Calculated properties

According to r2SCAN+rVV10, 197Au Mössbauer spectroscopy of Cs3AuTe2 (space group #167) has an Au quadrupole splitting of -5.36 mm/s, a principal component of the electric field gradient at the gold site of -50.5 ×10²¹ V/m² and an EFG asymmetry (Au) of 0.00.
At the r²SCAN level, the 197Au Mössbauer spectrum of NiAu2InO6 (space group C2/c) shows an Au quadrupole splitting of 1.08 mm/s, a principal component of the electric field gradient at the gold site of 8.85 ×10²¹ V/m² and an EFG asymmetry (Au) of 1.
At the r2SCAN+rVV10 level, 197Au Mössbauer spectroscopy of Au2P2Se6 (space group #12) shows an Au quadrupole splitting of 1.37 mm/s, a principal component of the electric field gradient at the gold site of 12.9 ×10²¹ V/m² and an EFG asymmetry (Au) of 0.11.
According to r²SCAN, 197Au Mössbauer spectroscopy of SrCuAu (space group #187) has an Au quadrupole splitting of 2.62 mm/s, a principal component of the electric field gradient at the gold site of 24.7 ×10²¹ V/m² and an EFG asymmetry (Au) of 0.00.
At the r²SCAN level, 197Au Mössbauer spectroscopy of PdAuBi (space group #63) shows an Au quadrupole splitting of -2.22 mm/s, a principal component of the electric field gradient at the gold site of -20.5 ×10²¹ V/m² and an EFG asymmetry (Au) of 0.37.
According to r²SCAN, 197Au Mössbauer spectroscopy of CaAuSi (space group #194) has an Au quadrupole splitting of 3.63 mm/s, a principal component of the electric field gradient at the gold site of 34.2 ×10²¹ V/m² and an EFG asymmetry (Au) of 0.00.
According to r²SCAN, 193Ir Mössbauer spectroscopy of LaRhIrP2 (space group #129) has an Ir quadrupole splitting of -0.33 mm/s, a principal component of the electric field gradient at the iridium site of -2.13 ×10²¹ V/m² and an EFG asymmetry (Ir) of 0.00.
At the r²SCAN level, the 197Au Mössbauer spectrum of Y3Ir2AuZn3 (space group P-62m) shows an Au quadrupole splitting of 1.32 mm/s, a principal component of the electric field gradient at the gold site of 12.5 ×10²¹ V/m² and an EFG asymmetry (Au) of 0.00.
According to r²SCAN, the 197Au Mössbauer spectrum of BaY2AgAu2In3 (space group Amm2) has an Au quadrupole splitting of 2.61 mm/s, a principal component of the electric field gradient at the gold site of 24.3 ×10²¹ V/m² and an EFG asymmetry (Au) of 0.28.
According to r²SCAN, 197Au Mössbauer spectroscopy of HfTi2IrAu2Al3 (space group #38) has an Au quadrupole splitting of -1.09 mm/s, a principal component of the electric field gradient at the gold site of -9.26 ×10²¹ V/m² and an EFG asymmetry (Au) of 0.84.
At the r2SCAN+rVV10 level, 197Au Mössbauer spectroscopy of Rb5AuOBr2 (space group #63) shows an Au quadrupole splitting of -0.74 mm/s, a principal component of the electric field gradient at the gold site of -6.97 ×10²¹ V/m² and an EFG asymmetry (Au) of 0.19.
At the r²SCAN level, 193Ir Mössbauer spectroscopy of La8Co3Ir2 (space group #12) shows an Ir quadrupole splitting of 1.56 mm/s, a principal component of the electric field gradient at the iridium site of 9.21 ×10²¹ V/m² and an EFG asymmetry (Ir) of 0.79.
At the r²SCAN level, 197Au Mössbauer spectroscopy of AuSc6O12 (space group #148) shows an Au quadrupole splitting of 0.60 mm/s, a principal component of the electric field gradient at the gold site of 5.66 ×10²¹ V/m² and an EFG asymmetry (Au) of 0.00.
According to r²SCAN, 193Ir Mössbauer spectroscopy of Fe5Ir (space group #123) has an Ir quadrupole splitting of -0.10 mm/s, a principal component of the electric field gradient at the iridium site of -0.68 ×10²¹ V/m² and an EFG asymmetry (Ir) of 0.00.
According to r²SCAN, the 193Ir Mössbauer spectrum of Fe3Ir (space group Immm) has an Ir quadrupole splitting of 0.49 mm/s, a principal component of the electric field gradient at the iridium site of 3.11 ×10²¹ V/m² and an EFG asymmetry (Ir) of 0.31.
According to r²SCAN, 197Au Mössbauer spectroscopy of La2AuGe2 (space group #12) has an Au quadrupole splitting of 3.81 mm/s, a principal component of the electric field gradient at the gold site of 35.9 ×10²¹ V/m² and an EFG asymmetry (Au) of 0.09.
According to r²SCAN, 193Ir Mössbauer spectroscopy of Ni6IrZn5 (space group #71) has an Ir quadrupole splitting of -0.84 mm/s, a principal component of the electric field gradient at the iridium site of -5.00 ×10²¹ V/m² and an EFG asymmetry (Ir) of 0.72.
At the r²SCAN level, 193Ir Mössbauer spectroscopy of AgPdIrO4 (space group #74) shows an Ir quadrupole splitting of 4.54 mm/s, a principal component of the electric field gradient at the iridium site of 26.7 ×10²¹ V/m² and an EFG asymmetry (Ir) of 0.80.
According to r²SCAN, the 197Au Mössbauer spectrum of Y2IrAu (space group P4/mmm) has an Au quadrupole splitting of 0.12 mm/s.
According to r²SCAN, 197Au Mössbauer spectroscopy of Y6Au2C (space group #14) has an Au quadrupole splitting of 0.94 mm/s, a principal component of the electric field gradient at the gold site of 8.58 ×10²¹ V/m² and an EFG asymmetry (Au) of 0.42.
At the r²SCAN level, the 193Ir Mössbauer spectrum of Mg3IrSi3 (space group C2/m) shows an Ir quadrupole splitting of -3.03 mm/s, a principal component of the electric field gradient at the iridium site of -18.5 ×10²¹ V/m² and an EFG asymmetry (Ir) of 0.61.
According to r²SCAN, the 197Au Mössbauer spectrum of AuInSn2 (space group Cmcm) has an Au quadrupole splitting of 0.34 mm/s, a principal component of the electric field gradient at the gold site of 3.22 ×10²¹ V/m² and an EFG asymmetry (Au) of 0.02.
According to r²SCAN, 193Ir Mössbauer spectroscopy of Ti2IrZn (space group #63) has an Ir quadrupole splitting of -1.06 mm/s, a principal component of the electric field gradient at the iridium site of -6.74 ×10²¹ V/m² and an EFG asymmetry (Ir) of 0.33.
At the r²SCAN level, 193Ir Mössbauer spectroscopy of Y3Ir2PtIn3 (space group #189) shows an Ir quadrupole splitting of 4.53 mm/s, a principal component of the electric field gradient at the iridium site of 29.4 ×10²¹ V/m² and an EFG asymmetry (Ir) of 0.00.
According to r²SCAN, 197Au Mössbauer spectroscopy of Ag5AuSn2 (space group #55) has an Au quadrupole splitting of 0.35 mm/s, a principal component of the electric field gradient at the gold site of 2.90 ×10²¹ V/m² and an EFG asymmetry (Au) of 0.98.
According to r²SCAN, 197Au Mössbauer spectroscopy of Sc7Au2Te2 (space group #44) has an Au quadrupole splitting of 1.88 mm/s, a principal component of the electric field gradient at the gold site of 17.3 ×10²¹ V/m² and an EFG asymmetry (Au) of 0.36.
According to r²SCAN, 197Au Mössbauer spectroscopy of AgAu2Zn6 (space group #12) has an Au quadrupole splitting of 2.00 mm/s, a principal component of the electric field gradient at the gold site of 18.4 ×10²¹ V/m² and an EFG asymmetry (Au) of 0.37.
At the r²SCAN level, 197Au Mössbauer spectroscopy of BaAuAl2Si (space group #107) shows an Au quadrupole splitting of -0.46 mm/s, a principal component of the electric field gradient at the gold site of -4.29 ×10²¹ V/m² and an EFG asymmetry (Au) of 0.00.
At the r²SCAN level, the 193Ir Mössbauer spectrum of NbIrZn (space group Cmcm) shows an Ir quadrupole splitting of -1.80 mm/s, a principal component of the electric field gradient at the iridium site of -10.2 ×10²¹ V/m² and an EFG asymmetry (Ir) of 0.95.
At the r²SCAN level, 197Au Mössbauer spectroscopy of CuAu2Zn6 (space group #71) shows an Au quadrupole splitting of 1.86 mm/s, a principal component of the electric field gradient at the gold site of 16.9 ×10²¹ V/m² and an EFG asymmetry (Au) of 0.47.
At the r²SCAN level, the 193Ir Mössbauer spectrum of CoRuIr (space group Imm2) shows an Ir quadrupole splitting of -0.93 mm/s, a principal component of the electric field gradient at the iridium site of -6.00 ×10²¹ V/m² and an EFG asymmetry (Ir) of 0.25.
At the r²SCAN level, 197Au Mössbauer spectroscopy of CoPd6Au (space group #123) shows an Au quadrupole splitting of 0.13 mm/s, a principal component of the electric field gradient at the gold site of 1.26 ×10²¹ V/m² and an EFG asymmetry (Au) of 0.00.